{"formula": "Pt2Sn2TiSe10", "sg": "C2/m", "case": "2D sheet, 2 layers", "xc": "rVV10", "density of states within about 0.2 eV of the Fermi level [states/eV per atom]": 0.219}
{"formula": "CoW2", "sg": "I4/mcm", "xc": "AM05", "density of states within about 0.2 eV of the Fermi level [states/eV per atom]": 0.849}
{"formula": "CuCo4Se8", "sg": "F-43m", "xc": "r2SCAN meta-GGA", "lattice constant a [Å]": 9.879, "density [g/cm³]": 6.414, "mean distance to the nearest neighbour [Å]": 2.342, "shortest distance between two atoms [Å]": 2.335}
{"formula": "Sn2Ir", "sg": "Fm-3m", "xc": "TM", "density of states within about 0.4 eV of the Fermi level [states/eV per atom]": 0.432}
{"formula": "Ti3Hf3C2N4", "sg": "P4mm", "case": "selenium substitutional on nitrogen (Se_{N}) (site 3 of 4), 1 in 16", "xc": "DFT (PBEsol)", "remark": "doubtful", "substitution energy [eV]": 3.43}
{"formula": "NbLaBa2O6", "sg": "C2/m", "case": "nickel substitutional on niobium (Ni_{Nb}), 1 in 4", "xc": "RS-DDH", "computed widest gap near the Fermi level [eV]": 1.836, "computed gap between filled and empty levels [eV]": 1.063, "net spin moment of the cell [μB]": 1, "largest spin moment on one atom [μB]": 0.345}
{"formula": "ZnCd5Te6", "sg": "P31m", "case": "(10-10) facet, 13.6 Å film", "xc": "MACE-MPA-0 (machine-learned potential)", "surface energy [J/m²]": 0.15}
{"formula": "Ga3NiY3Si2", "sg": "P-62m", "case": "(10-10) facet, 5.9 Å film", "xc": "MS-B86bl", "work function [eV]": 3.18}
{"formula": "SnBa4S5", "sg": "I4/m", "xc": "r2SCAN meta-GGA", "formation energy [eV per atom]": -2.00}
{"formula": "Al16Pt7Ti6", "sg": "Fm-3m", "xc": "AM05", "density of states within about 0.4 eV of the Fermi level [states/eV per atom]": 0.342}
{"formula": "ScLuO3", "sg": "P6_3/mmc", "xc": "r2SCAN meta-GGA", "computed band gap [eV]": 3.45}
{"formula": "Ni3RhSi2", "sg": "Pmc2_1", "xc": "PET-OMat-S (machine-learned potential)", "volume [Å³ per atom]": 11.8}